[r2SCAN meta-GGA] titanium aluminum boride (Ti₃AlB) in Pm3̄m, No. 221: electron-phonon coupling constant λ = 0.362, electron mean free path λ (300 K) = 3.602 nm
[DFT (PBEsol)] vanadium (V) in Im3̄m, No. 229, at 8 GPa (remark: doubtful): electron-phonon coupling constant λ = 1.490; vs lab value: V (Im-3m) at ambient pressure: electron–phonon coupling constant = 0.59 (empirical value)
[r2SCAN meta-GGA] AuGa2 in Fm-3m: electron-phonon coupling constant λ = 0.569, electron mean free path λ (300 K) = 11.04 nm; vs lab value: electron–phonon coupling constant = 0.442 (fluorite, single crystal, by McMillan's formula, from measured Tc, assuming mu* = 0.1)
[r2SCAN meta-GGA] Mg₂Cd intermetallic in Fm3̄m, No. 225, on the lattice of Mg2Sn: electron-phonon coupling constant λ = 0.368, electron mean free path λ (300 K) = 15.41 nm